DFT results

When orthorhombic PtCo3Pd in Imm2, No. 44 is calculated with PBEsol, the density is 12.84 g/cm³, the mean distance to the nearest neighbour is 2.525 Å, the lattice constant a is 2.627 Å, the lattice constant b is 3.581 Å, the lattice constant c is 13.15 Å and the mean distance from the Pt site to its 12 nearest neighbours is 2.605 Å.
We ran r²SCAN+rVV10 on InSnCrH6 in P-6m2 and found that its lowest optical phonon at the zone centre (negative if imaginary) is -216.4 cm⁻¹.
When orthorhombic PbGe2Si5 in Pmm2, No. 25 (+1.2% strain applied along the [001] axis) is calculated with PET-OMAD-S (machine-learned potential), the energy relative to the unstrained cell is 0.692 meV/atom and the uniaxial stress, positive in tension is 0.853 GPa.
When cubic As4GeS8 in F-43m, No. 216 (at 1.5 GPa) is calculated with HSE06, the calculated smallest direct gap is 2.131 eV and the median energy of the optical transitions is 4.573 eV.